intermetallic RhPdZnAl (P4mm)
functional: PBEsol
atomic volume: 13.5 Å3/atom

PbSnSeS (C2/m)
functional: PBEsol
formation enthalpy: -0.50 eV per atom